Calculated properties

rVV10 run on rhombohedral AmSb (space group R3̄m, no. 166), La_Am center, 1 in 14 (remark: doubtful: it includes the strain energy of another functional's geometry) finished: ΔE_sub = -0.82 eV
DFT (r2SCAN) run on PaCl4 (space group I41/amd), (001) surface, 13.1 Å film finished: VBM depth below vacuum = 5.12 eV